tetragonal (P42/nmc) Hf0.5Zr0.5O2 with N on 1.56% of the anion sites and F on 1.56% of the anion sites (stress-free, one quasi-random Hf16Zr16O62NF cell) was studied in DFT-LDA (remark: not checked against measurements), where its mean optical dielectric constant equals 5.42.

the 8-formula-unit anatase TiO2 supercell with 1 Hf substituted for Ti ((101) film at 0% biaxial strain, space group P-42m, the ideal anatase cell's axes, single domain at 0 K and fixed strain) was studied in r2SCAN+rVV10 with PBEsol's Born charges and ε∞ (remark: this method missed its lab check; r2SCAN+rVV10 missed a lab check of how strain shifts anatase's soft mode), where its change in out-of-plane polarization from 0 to 1 MV/cm, for the softer sign of the field equals 5.56 μC/cm² and its out-of-plane W_st at 1 MV/cm (softer field polarity) equals 2.72 J/cm³.

Within ωB97M-V/C-PCM//B3LYP-D4, the breaking of the Ga-N bond in [Ga(OH)3-NH2]⁻ (a model cluster for GaN under alkaline conditions) by HF in aqueous solution (3 further explicit waters, etchant at 1 mol/L, a path on which the metal first binds the new group) (remark: this method missed its lab check; the change with temperature is unreliable; the metal has fewer neighbors than in many solids, so may react far more easily than its film; the metal may hold too few waters; ωB97M-V's barriers on metals are below measured ones) is found to have a decadic logarithm of the Eyring–Polanyi rate per bond in s⁻¹ at 80 °C with etchant at 1 mol dm⁻³ of 11.4.

CCHCHCCHC(ads) → CCHCHC(ads) + CHC(ads) on Ni(111) was studied in r2SCAN+rVV10//rev-vdW-DF2 (remark: the same calculation in rev-vdW-DF2 missed its lab check; the barrier may be too low, as DFT didn't follow the whole path), where its activation energy from the adsorbed reactant equals 1.06 eV.